DFT results

gaseous WF3(OH) (name: trifluoro(hydroxo)tungsten) was studied in binary-encounter-Bethe (BEB) theory on Hartree-Fock orbitals with an ωB97M-V threshold (remark: not checked against measurements; Hartree-Fock's electronic state may differ from DFT's), where its electron-impact TICS at 70 eV equals 7.96 Å², its electron-impact TICS at 100 eV equals 8.43 Å², its electron-impact TICS at 200 eV equals 7.63 Å², its electron-impact TICS at 500 eV equals 4.99 Å² and its electron-impact TICS at 1000 eV equals 3.17 Å².